Simulation summary

## tetragonal Zr2AgAl2 (space group No. 127)
GGA-PBEsol results
cell volume per atom: 18.7 Å³ per atom

## orthorhombic Sr2CuO3 (space group No. 71), vanadium at the Sr position, 1 in 10
GGA-PBEsol results
remark: doubtful: the cells may be in different spin or electronic states, so their differences needn't come from the stated change
energy of substitution: 1.17 eV

## L12 TiAl3 (space group Pm-3m), Cd substituting for Ti, 1 in 8
DFT-LDA results
average DOS within approximately ±0.4 eV of the Fermi level: 0.526 states/eV per atom

## SbSeO (space group C2), sheet, 1 layer
r2SCAN+D3(BJ) results
CBM depth below vacuum: 3.48 eV

## hexagonal Nb2IrAl3 (space group No. 194)
MS-B86bl results
average DOS within approximately ±0.4 eV of the Fermi level: 0.524 states/eV per atom

## orthorhombic MnPd2Pt2Zn3 (space group No. 47)
r2SCAN meta-GGA results
cell volume per atom: 14.3 Å³ per atom

## monoclinic MgCdZn2Se4 (space group No. 8)
r2SCAN+D3(BJ)-ATM results
electron effective mass: 0.14 m_e

## monoclinic LaCoBC (space group No. 9)
r2SCAN meta-GGA results
enthalpy of formation: -0.31 eV/atom